Simulation summary

The band of the rock of NH2 bonded to Al (mixed with the Al-N stretch of NH2 bonded to Al; 2 modes per cell) at the reacting site after the step N-H* + MoO2Cl2 → N-MoO2Cl* + HCl on AlN(10-10), with one NH2 on each top Al and one H on each top N (0.9 nm² cell) was studied in r2SCAN+rVV10 (remark: the product may have lower forms), where its harmonic wavenumber (intensity-weighted mean) equals 756 cm-1 and its harmonic wavenumber with D in place of H equals 585 cm-1.
Within rev-vdW-DF2, the band of the antisymmetric Hf-O stretch of OH bonded to Hf (mixed with the motion of the slab's own bonds; one mode per cell) at the reacting site before the step O-H* + O-Hf(OH)3* → (O)2Hf(OH)2* + H2O (earlier: HfCl4 binds at O-H and loses Cl as HCl, then H2O replaces the grafted group's Cl with OH, releasing HCl (three times)) on amorphous SiO2 with 4.1 OH per nm² (1.5 nm² cell) (remark: such values missed their lab check in r2SCAN+rVV10; one small patch, and a learned potential made the glass; less sure, as it couples to atoms that were held) is found to have a harmonic wavenumber of 684 cm-1.
Silver incorporated on the cadmium sublattice paired with hydrogen in an interstitial position in cadmium telluride CdTe (charge 0, C3v symmetry, local vibrational mode: the highest of 2, mainly a stretch of Te-H) was studied in RPBE at r2SCAN's lattice, where its harmonic wavenumber (64-site cell, one k-point) equals 1727 cm-1.
The band of the bend of OH bonded to Ga and In (the 2nd highest in wavenumber of 3 such; one mode per cell) at the reacting site after the step O-H* + AlMe3 → O-AlMe2* + CH4 on amorphous InGaZnO4 surface model (OH coverage = 6.9 nm⁻²) (lateral cell size 1.2 nm²) was studied in PBEsol (remark: such values missed their lab check in r2SCAN+rVV10; one small patch, and a learned potential made the glass; the product may have lower forms), where its harmonic wavenumber equals 795 cm-1.
Within r2SCAN+rVV10, a loss peak (mostly the O-H stretch of OH bonded to Si) in the infrared difference spectrum (after less before, reacting groups only, field normal to the surface, 20 cm-1 line width) of the step O-H* + MoO2Cl2 → O-MoO2Cl* + HCl on Si(111) with a full monolayer of OH groups in on-top sites (lateral cell size 1.2 nm²) (remark: an idealized termination; the product may have lower forms) is found to have a harmonic wavenumber of 3768 cm-1.
Phosphorus incorporated on the nitrogen sublattice paired with fluorine in an interstitial position in gallium nitride GaN (charge +1, Cs symmetry, local vibrational mode: the 4th highest of 4, shared by the defect's F and P, in a phonon gap) was studied in r2SCAN (remark: its lab check passed, but had no case like this), where its harmonic wavenumber equals 406 cm-1.
The band of the C-O stretch of CO bonded to W (the higher in wavenumber of 2 such; one mode per cell) at the reacting site after the step W(CO)6 → W(CO)5* + CO* on uncovered (0001) face of ruthenium (lateral cell size 1.0 nm²) was studied in PBEsol (remark: such values missed their lab check in r2SCAN+rVV10; the product may have lower forms), where its harmonic wavenumber equals 2068 cm-1.
The band of the rock of CH3 bonded to N (the highest in wavenumber of 3 such; 2 modes per cell) at the reacting site after the step N-H* + HfCp(NMe2)3 → N-Hf(C5H5)(NMe2)2* + HNMe2 on β-Si3N4(0001) with NH2 and NH coverages of 6.0 and 6.0 nm⁻² (lateral cell size 1.5 nm²) was studied in rev-vdW-DF2 (remark: such values missed their lab check in r2SCAN+rVV10; the product may have lower forms), where its harmonic wavenumber (intensity-weighted mean) equals 1226 cm-1.
Nitrogen incorporated on the oxygen sublattice paired with the aluminum vacancy in rhombohedral LaAlO3 (space group R-3c) (charge +1, C1 symmetry, local vibrational mode: the 2nd highest of 2, an asymmetric O-N-O stretch) was studied in RPBE at r2SCAN's lattice (remark: its lab check passed, but had no case like this), where its harmonic wavenumber equals 844 cm-1.
The band of the bend of OH bonded to Hf and Mo (the higher in wavenumber of 2 such; one mode per cell) at the reacting site after the step O-MoF5* + H2O → O-MoF4(OH)* + HF (earlier: MoF6 binds at O-H and loses F as HF) on hydroxylated (-111) surface of monoclinic HfO2 with 2.3 terminal OH/nm² and 2.3 bridging OH/nm² (lateral cell size 1.3 nm²) was studied in rev-vdW-DF2 (remark: such values missed their lab check in r2SCAN+rVV10; other bonds also changed, which the equation doesn't show; the product may have lower forms), where its harmonic wavenumber equals 930 cm-1.
The band of the Al-Cl stretch of Cl bonded to Al and Ir (one mode per cell) at the reacting site after the step AlCl3 → AlCl2* + Cl* on uncovered (111) face of iridium (lateral cell size 1.0 nm²) was studied in rev-vdW-DF2 (remark: such values missed their lab check in r2SCAN+rVV10; the product may have lower forms), where its harmonic wavenumber equals 368 cm-1.
Within r2SCAN, lanthanum incorporated on the aluminum sublattice paired with silicon incorporated on the aluminum sublattice in alpha-Al2O3 (space group R-3c) (charge -1, C1 symmetry, further mode above the host's phonon bands: the only one, largest on an O with 3 Al as neighbours) is found to have a harmonic wavenumber of 945 cm-1.
The band of the Si-S stretch of S bonded to Ge and Si (one mode per cell) at the reacting site after the step S-H* + SiMe3(NMe2) → S-SiMe3* + HNMe2 on Ge(100)-(2×1):H,SH (one of each per dimer, SH at the same end of every dimer in a row) (lateral cell size 1.3 nm²) was studied in r2SCAN+rVV10 (remark: the product may have lower forms), where its harmonic wavenumber equals 452 cm-1 and its harmonic wavenumber with D in place of H equals 439 cm-1.
The band of the rock of CH3 bonded to Si (mixed with the antisymmetric Si-C stretch of CH3 bonded to Si; the 2nd highest in wavenumber of 3 such; 2 modes per cell) at the reacting site after the step O-H* + SiMe3(NMe2) → O-SiMe3* + HNMe2 on GaAs(110) fully covered with Ga–OH and As–H groups (one adsorbate per top-layer Ga or As) (lateral cell size 1.4 nm²) was studied in PBEsol (remark: the product may have lower forms), where its harmonic wavenumber (intensity-weighted mean) equals 727 cm-1.
Within PBEsol, Cl on S's site next to N on S's site in 2H-MoS2 (space group P63/mmc) (2H polytype, at the measured lattice, charge -1, Cs symmetry, local vibrational mode: the 2nd highest of 4) is found to have a harmonic wavenumber of 579 cm-1.
Within RPBE at r2SCAN's lattice, silicon incorporated on the hafnium sublattice paired with the hafnium vacancy in hafnium zirconium oxide HfZrO4 (space group Pc) (polar orthorhombic phase, Hf and Zr in alternate (001) planes, charge -4, C1 symmetry, local vibrational mode: the 2nd highest of 3, mainly a stretch of O-Si) (remark: its lab check passed, but had no case like this) is found to have a harmonic wavenumber of 849 cm-1.